Crystal, Case, Method, Remark, Result
"(-111) surface of monoclinic ZrO₂, hydroxylated with 4.5 bridging OH per nm²", "reaction O-H* + AlMe2(OiPr) → O-AlMe(OiPr)* + CH4 (first ligand exchange), 1.33 nm² cell", r2SCAN+rVV10, charges from the smooth valence density, Bader partial charge q of the O reaction center in the transition state -1.43 e; Bader partial charge q of the H reaction center in the transition state 0.52 e; Bader partial charge q of the Al reaction center in the transition state 2.42 e; Bader partial charge q of the C reaction center in the transition state -0.51 e
(101) surface of α-cristobalite SiO₂ with 4.9 Q³ silanols per nm², "reaction Sn-O-H* + SiCl4 → Sn-O-SiCl3* + HCl (next cycle's ligand exchange; following O-H* + SnCl4 → O-SnCl3* + HCl and then O-SnCl3* + H2O → O-SnCl2(OH)* + HCl and then O-SnCl2(OH)* + H2O → O-SnCl(OH)2* + HCl and then O-SnCl(OH)2* + H2O → O-Sn(OH)3* + HCl; the grafted Sn is bonded to one O and one OH of the surface), 1.63 nm² cell", r2SCAN+rVV10, the starting surface has a lower form; charges from the smooth valence density, Bader partial charge q of the O reaction center in the transition state -1.45 e; Bader partial charge q of the H reaction center in the transition state 0.67 e; Bader partial charge q of the Si reaction center in the transition state 2.92 e; Bader partial charge q of the Cl reaction center in the transition state -0.71 e
"α-Al₂O₃(0001), hydroxylated, 15.3 bridging OH groups/nm²", "reaction Ni(CO)4 → Ni(CO)3* + CO (neutral ligand's displacement), 1.37 nm² cell", r2SCAN+rVV10, -, Bader charge of reacting O (TS) -1.48 e; Bader charge of reacting Ni (TS) 0.61 e; Bader charge of reacting C (TS) 1.15 e
fluorinated rutile GeO₂(110) with 5.6 terminal and 5.6 bridging F per nm², "etch step *GeF + *O + HF(g) + HF(g) → *GeF-F + *O-H + HF(g) (HF splitting its H-F bond over GeF and O, with a second HF as the proton's relay), 1.07 nm² cell", r2SCAN+rVV10, other bonds change too; sensitive to the slab's thickness; charges from the smooth valence density, QTAIM charge of the reacting O atom in the transition state -1.26 e; QTAIM charge of the reacting Ge atom in the transition state 2.56 e